Computed values

| compound | space group | case | theory | remark | result |
|---|---|---|---|---|---|
| elementary step SiCl₂I* → SiCl₂* + I* at the Si/Ti-terminated (0001) surface of Ti₅Si₃ | - | - | harmonic transition-state theory on r²SCAN+rVV10//rev-vdW-DF2 | the same calculation in rev-vdW-DF2 missed its lab check on barriers; run without spin, with rev-vdW-DF2's change with spin added; the program warned about an electronic state | log10 of the rate constant of the forward reaction in s⁻¹ at 200 °C 4.6; log10 of the rate constant of the forward reaction in s⁻¹ at 300 °C 6.0; log10 of the rate constant of the forward reaction in s⁻¹ at 400 °C 6.9; common logarithm of the rate constant of the back reaction in s⁻¹ per site, at 300 °C and unit coverages -7.2 |
| (001)-oriented Si₀.₇₅Ge₀.₂₅ (2×1 surface, H-capped apart from the active site) | - | band of the Si-Si stretch of SiH3 bonded to Si (mixed with the motion of the slab's own bonds; 2 modes per cell) at the reacting site after the step Si2H6(g) → SiH3* + SiH3* (at the two atoms of one dimer (bare Si and bare Si)), cell covering 2.4 square nanometres | rev-vdW-DF2 | the product may have lower forms | ω_harm (intensity-weighted mean) 450 cm⁻¹ |
| reaction [CH3][N]1[Si]2[N]([CH3])[C]12[CH3]* → cyclo[C(CH3)(NCH3)N(CH3)Si]* on Ni/Si-terminated NiSi(010) (axes b < a < c) | - | - | harmonic transition-state theory on rev-vdW-DF2 | this method missed its lab check on barriers; a bond is so stretched that an adsorbate may be little more than its pieces; further bonds break past the saddle | log₁₀ of the backward rate constant k_b (s⁻¹) at 300 °C 13.1 |
| α-cristobalite SiO2(101) with 4.9 single silanols per nm² | - | band of the O-H stretch of OH bonded to Si (one mode per cell) at the reacting site after the step O-MoOCl3* + H2S → O-MoOCl2(SH)* + HCl (earlier: MoOCl4 binds at O-H and loses Cl as HCl), 1.6 nm² cell | rev-vdW-DF2 | the product may have lower forms | mean internuclear distance r of the bonds taking part in the stretch 0.972 Å |
| Ga-Zn-O in the amorphous phase (Ga:Zn at. ratio 2:1) | - | Zn atom (bonded to 4 O; 3.27 Å from the defect) at an O vacancy (charge 0; the missing O was bonded to 2 Ga and 1 Zn; nearest metals Ga at 1.5 Å, Ga at 1.6 Å, Zn at 3.3 Å, Ga at 3.3 Å and Ga at 3.5 Å) | r2SCAN meta-GGA | not checked against measurements; a learned potential made the glass; with the core hole its sign may differ | initial-state contribution to the Zn 1s binding energy shift from the average over Zn atoms in the defect-free film -0.46 eV; change in the atom's initial-state Zn 1s binding energy on introducing the defect 0.41 eV |
| alpha-Al2O3 | R-3c | Ge on Al's site next to a vacancy of Al, in its lowest form at each charge | DD-r²SCAN | not checked against measurements | ΔV_rel (q = -1, E_F = E_V) 4.0 Å3; Ω_rel for q = -1 with E_F at the conduction-band minimum -4.1 Å3 |
| GaAs (gallium arsenide) | F4̄3m | Cu dopant on the Ga sublattice at the As-core Lomer dislocation (pure edge), Burgers vector 1/2⟨110⟩, line along ⟨110⟩, glide plane (001), core structure: 5/7 ring, one defect per 16.0 Å of line | dielectric-dependent r²SCAN hybrid on r²SCAN geometries | the same calculation in r2SCAN missed its lab check in Si; includes the potential of a charged line, which depends on the cell; the crystal between the cell's cores is strongly sheared | segregation energy to the dislocation for charge state -2, sign chosen so that positive means attraction 1.33 eV |
| zincblende zinc sulfide | - | Ni_Zn center, ground-state configuration in each charge state | HSE06 hybrid DFT | not checked against measurements | change in defect formation energy at -1.5% volumetric strain under hydrostatic deformation, charge state 0 -13 meV; change in defect formation energy at +1.5% volumetric strain under hydrostatic deformation, charge state 0 12 meV; change in defect formation energy at -2% biaxial strain in the (001) plane, most favorable orientation, charge state 0 -28 meV; change in defect formation energy at +2% biaxial strain in the (001) plane, most favorable orientation, charge state 0 -10 meV; change in defect formation energy at -1% strain under uniaxial stress along [110] for charge state 0, most favorable orientation -12 meV; change in defect formation energy at +1% strain under uniaxial stress along [110] for charge state 0, most favorable orientation -13 meV |
| Ga-Zn-O in the amorphous phase (Ga:Zn at. ratio 5:1) | - | O atom (bonded to 3 Ga; 2.67 Å from the defect) at interstitial H (charge -1; as H on metal; nearest metals Ga at 1.6 Å, Ga at 2.7 Å, Ga at 3.2 Å, Ga at 3.2 Å and Zn at 3.4 Å) | r2SCAN meta-GGA | not checked against measurements; a learned potential made the glass; usually not the lowest form at this charge; includes a lasting rearrangement of the glass; without the cell's charged background, about 0.2 eV higher per unit of positive charge; with the core hole its sign may differ | initial-state contribution to the O 1s binding energy shift from the average over O atoms in the defect-free film 0.40 eV; change in the atom's initial-state O 1s binding energy on introducing the defect 0.18 eV |
| a-In–Ga–Zn–O with cation ratio In:Ga:Zn = 2:3:1 | - | In atom (bonded to 6 O; 2.78 Å from the defect) at interstitial H (charge -1; as a hydroxyl; nearest metals Zn at 2.2 Å, In at 2.4 Å, In at 2.6 Å, In at 2.8 Å and Ga at 3.3 Å) | r2SCAN meta-GGA | such values missed their lab check, which had only other elements; a learned potential made the glass; metals trap two of the electrons, and in HSE06 such forms are almost never as stable as charge +1 | ¹¹⁵In quadrupolar coupling constant C_Q -382 MHz; quadrupole asymmetry parameter η 0.21 |
| a-In–Ga–Zn–O with cation ratio In:Ga:Zn = 1:1:2 | - | metal with a share of the trapped electrons at interstitial H (charge -1; with two electrons trapped on metals) | r²SCAN ΔSCF | not checked against measurements; a learned potential made the glass; without the cell's charged background, about 0.2 eV higher per unit of positive charge; some sites may ionize in a larger cell; some sites aren't minima in HSE06; most sites include a lasting rearrangement of the glass; most sites are probably less stable than at charge +1 | average Ga 2p binding energy shift for 8 sites occupied by Ga, with respect to the Ga average in the defect-free film -0.58 eV; lowest shift in Ga 2p core-electron binding energy (ΔCEBE) among 8 gallium sites, measured from the gallium mean in the defect-free film -0.74 eV; maximum ΔE_B(Ga 2p) over 8 Ga-occupied sites, referenced to the mean for Ga in the defect-free film -0.50 eV |
| amorphous In-Ga-Zn oxide (In:Ga:Zn = 2:1:3) | - | O atom (bonded to 1 In and 2 Zn; 2.90 Å from the defect) at an O vacancy (charge +2; the missing O was bonded to 3 In and 1 Zn; nearest metals Zn at 2.1 Å, In at 2.2 Å, In at 2.4 Å, In at 2.6 Å and In at 3.5 Å) | HSE06 on r²SCAN geometries | such values missed their lab check; a learned potential made the glass; includes a lasting rearrangement of the glass | ¹⁷O quadrupole coupling C_Q (eQV_zz/h) 5.57 MHz |
| In-Zn-O in the amorphous phase (In:Zn at. ratio 1:2) | - | In atom (bonded to 6 O; 3.68 Å from the defect) at interstitial H (charge -1; as H on metal; nearest metals Zn at 1.6 Å, Zn at 1.8 Å, Zn at 2.5 Å, In at 2.9 Å and Zn at 3.3 Å) | HSE06 on r²SCAN geometries | such values missed their lab check, which had only other elements; a learned potential made the glass; usually not the lowest form at this charge | ¹¹⁵In quadrupolar coupling constant C_Q -152 MHz |
| otherwise H-passivated Si(001)-(2 × 1) surface | - | reaction Ge2H5* + H* → GeH2* + GeH4(g) (elimination from an adsorbed fragment; the group's GeH3 leaves with the other site's H, and its Ge atom bonds to that site) at the two atoms of one dimer (Si-Ge2H5 and Si-H), calculated in a cell of 2.36 square nanometers | r²SCAN+rVV10 | not checked against measurements; other bonds change too | energy of reaction including desorption of the gaseous product 1.68 eV; reaction energy excluding product desorption 1.44 eV; desorption energy E_des of the gaseous product 0.24 eV |
| MgZnSe2 | P-4m2 | interstitial Al, an ordered alloy | G0W0 from r²SCAN + r²SCAN+rVV10 relaxation energies | a lower state may be missing; the host's gap may be too narrow; not converged with the cell's size; not checked against measurements | (1+/0) donor level above the valence band 2.87 eV; (0/1−) acceptor level above the valence band 3.11 eV |
| In-Zn-O in the amorphous phase (In:Zn at. ratio 1:3) | - | Zn atom (bonded to 5 O; to 4 O without the defect; 3.59 Å from the defect) at interstitial H (charge -1; as H on metal; nearest metals Zn at 1.6 Å, Zn at 1.7 Å, Zn at 2.8 Å, Zn at 3.1 Å and Zn at 3.2 Å) | r2SCAN meta-GGA | such values missed their lab check; a learned potential made the glass; usually not the lowest form at this charge; includes a lasting rearrangement of the glass | ⁶⁷Zn quadrupolar coupling constant C_Q -25.1 MHz; quadrupole asymmetry parameter η 0.36 |
| near-interfacial Ga_i defect in an a-Al₂O₃/a-InGa₃Zn₂O₈ stack | - | 1.3 Å into the amorphous InGa3Zn2O8 from interface 1, bonded to 4 O at charge +3, bonded to 1 Ga + 3 O at charge +1 | TASK | one site in one model; includes a wider rearrangement of the stack; the defect moves or rebonds away from this site; not converged with the cell's size; an unsure charge correction; the same calculation in HSE06 missed its lab check | U_eff (q = +2) -2.24 eV |
| a-In–Ga–Zn–O with cation ratio In:Ga:Zn = 1:2:1 | - | H atom (neighbours Zn at 1.60 Å (which has 3 O), Zn at 1.77 Å (3 O); nearest O at 2.62 and 2.81 Å) at interstitial H (charge -1; as H on metal; nearest metals Zn at 1.6 Å, Zn at 1.8 Å, Zn at 2.9 Å, In at 3.3 Å and Ga at 3.5 Å) | HSE06 on r²SCAN geometries | such values missed their lab check, which had only other elements; a learned potential made the glass; usually not the lowest form at this charge; includes a lasting rearrangement of the glass | ²H NMR quadrupolar coupling parameter C_Q 0.076 MHz; quadrupole asymmetry parameter η 0.21 |
| CoAl (cobalt aluminide) | Pm3̄m | randomly distributed substitutional Al on Co sites, starting from ferromagnetic order, with defects on 24% of cobalt positions, or 11.8 out of 100 sites in the crystal | LDA on PBEsol geometries | - | site-averaged absolute magnetic moment 0.03 μ_B; largest local magnetic moment magnitude 0.29 μ_B |
| amorphous SiBCN network in which 8% of the atoms are hydrogen (simulation cell Si₂₈B₂₄N₅₄C₈H₁₀) | - | one Xe atom, at one cell's bottleneck, in a ring of 4 Si, 4 B, 2 C and 6 N atoms, centred 1.2 Å from the nearest atom of the undisturbed glass, closest contact Xe to H 2.65 Å | r²SCAN+rVV10 | not checked against measurements; the glass is a bond-switching model; bonds of the glass change | permeation barrier (highest point on the lowest-barrier path through the glass, relative to the free gas) 3.34 eV; diffusion activation energy E_D (maximum along the most favourable pathway through the glass, measured from the most stable site) 3.89 eV; ZPE-corrected minus uncorrected permeation barrier 0.02 eV |
| bixbyite-structure In₂O₃(111) surface hydroxylated with 3.4 bridge-bonded OH per nm² | - | reaction O-H* + SiH3(NiPr2) → O-SiH3* + HNiPr2 (first ligand exchange), cell cross-section 1.78 nm² parallel to the surface | r²SCAN+rVV10 | this method missed its lab check on barriers; a barrierless path may exist; a lower path may exist; the saddle may be that of another motion | activation barrier relative to the adsorbed state 0.37 eV; transition state energy with respect to the isolated reactants -0.47 eV; barrier for the back reaction of the adsorbed products 0.81 eV |
| Mo2C | Pbcn | N trapped at a vacancy of C, N next to 6 Mo | r2SCAN meta-GGA | - | closest N-Mo contact 2.10 Å; N–vacancy distance (vacancy on the nearest ideal C site) 0.01 Å |
| aqueous Al(OH)₂(H₂O)-OAl(OH)₂(H₂O) + H₂O₂ reaction (Al–O cleaved, etchant O–O bond preserved, Al₂O₃ cluster model) | - | 3 additional explicit water molecules, 1 M etchant, pathway in which the metal first binds the incoming group | ωB97M-V/SMD//B3LYP-D4 | this method missed its lab check; the metal has fewer neighbors than in many solids, so may react far more easily than its film; the metal may hold too few waters; ωB97M-V's barriers on metals are below measured ones; forms with a further bridge, which can be much lower, were left out | free energy of activation ΔG_act (25 °C, max. rise from reactants or any prior minimum) 50.8 kJ/mol; base-10 logarithm of the per-bond Eyring rate in s⁻¹ at 25 °C and an etchant concentration of 1 mol L⁻¹ 3.9 |
| a-La₂O₃/a-SiO₂ interface with a nearby oxygen vacancy | - | within a-La₂O₃, 3.1 Å beyond interface 1, first shell of 4 La | TASK | one site in one model; a lower structure may be missing; the same calculation in HSE06 missed its lab check | (+2/+1) charge transition level above the a-La₂O₃ VBM 3.49 eV |
| β-Ga2O3 | C2/m | Li on Ga's site next to S on O's site, charge +2, at a 6-fold site of Ga and a 4-fold site of O, C1 but nearly Cs symmetry, local vibrational mode: the 2nd highest of 2, an asymmetric O-S-O stretch | RPBE at r²SCAN's lattice | its lab check passed, but had no case like this | harmonic frequency ω 833 cm⁻¹ |
| InP (indium phosphide) | - | In_P center, charge +3, spin 1/2, about Cs symmetry, nucleus: In with 4 P at 2.54 to 2.61 Å, 5.8 Å from the atom with the most spin, mean of 2 alike | HSE06 hybrid DFT | this charge is never the stable one; the isotropic part lacks core polarization | A_iso(¹¹⁵In) 55.5 MHz; b(¹¹⁵In) (A∥ = a + 2b) 9.35 MHz |
| defect-free CsCl-type RhAl | - | pulled normal to (111) at 0 K with the lateral lattice held and no shear, in its smallest cell, which allows no slip | r2SCAN meta-GGA | not checked against measurements | maximum normal stress in a first-principles tensile test 31.2 GPa |
| gaseous NbCl5(OMe2) | - | name: pentachloro(dimethyl ether)niobium | ωB97M-V//ωB97X-D3(BJ) | - | Cl 3p component of the MO emptied upon vertical ionization 100 %; root-mean-square radius of the orbital emptied on vertical ionisation 2.3 Å |
| interstitial H in amorphous In-Ga-Sn-O with an In:Ga:Sn atomic ratio of 1:1:1 | - | E_F = E_C, 12 sampled sites capable of trapping electrons | r2SCAN meta-GGA | a learned potential made the glass; not checked against measurements | proportion of sites with a stable charge of +1 100 % |
| In-Zn-O in the amorphous phase (In:Zn at. ratio 5:1) | - | Zn atom (bonded to 4 O; 3.44 Å from the defect) at an O vacancy with one H 2.1 Å away (charge -1; as H on metal; the missing O was bonded to 3 In; the metals nearest to the vacant site are In at 1.7 Å, In at 1.8 Å, In at 2.2 Å, In at 3.6 Å and In at 3.9 Å) | r2SCAN meta-GGA | such values missed their lab check; a learned potential made the glass; the structure isn't a minimum in HSE06; metals trap two of the electrons, and in HSE06 such forms are almost never as stable as charge +1; the sign means little, as η is near 1 | ⁶⁷Zn quadrupolar coupling constant C_Q 33.3 MHz; quadrupole asymmetry parameter η 0.98 |
| aqueous Si-O bond cleavage of SiF₃-OAl(OH)₃⁻ (Al silicate cluster model) by H₃PO₄ | - | 3 additional explicit H₂O, etchant at 1 mol L⁻¹, associative reaction path | PBE0-D3(BJ)/SMD//B3LYP-D4 | this method missed its lab check; includes the metal's uptake of water; the metal may hold too few waters; forms with a further bridge, which can be much lower, were left out | G_rel of the reactant complex (RC) at 25 °C, with the infinitely separated reactants set to zero -18.6 kJ/mol; G_rel of the 1st TS (forming Si–O bond, 25 °C, zero at separated reactants) 13.7 kJ/mol; Gibbs energy change from the separated reactants to the first intermediate (adduct) at 25 °C 4.9 kJ/mol; G_rel of intermediate 2 (adduct, 25 °C, reference: reactants at infinite separation) 13.8 kJ/mol; G(TS3, Si-O forming) − G(separated reactants) at 25 °C 18.4 kJ/mol; free energy of adduct intermediate IM3 with respect to the isolated reactants at 25 °C -5.0 kJ/mol |
| isolated Sb adatom on Pt(111) | - | - | RPBE | the same calculation in r2SCAN+rVV10 missed its lab check on barriers | surface migration energy by the hopping mechanism, easiest direction 0.255 eV |